First-principles data

Formula & System & Functional & Remark & Result \\
\hline
the reaction CH3CH2C(O)CHCHCHC* + O* → CH3CH2C(O)CHCCHC* + OH* on Ru(0001) & - & optB88-vdW//rev-vdW-DF2 & not checked against measurements & reaction energy relative to isolated adsorbed species, without coadsorbate interactions 0.47 eV \\
Cl-terminated Si(100)-(2×1), one Cl per surface dimer atom & reaction Ru(dmbd)(CO)3 → Ru(dmbd)(CO)2* + CO (Ru(dmbd)(CO)3 = tricarbonyl(2,3-dimethylbutadiene)ruthenium), A = 1.18 nm² per cell & rev-vdW-DF2//r²SCAN+rVV10 & not checked against measurements & adsorbed-product state energy with respect to the isolated reactants 1.16 eV; reaction energy to the fully separated products, referenced to the separated reactants 1.32 eV; by-product desorption energy 0.16 eV \\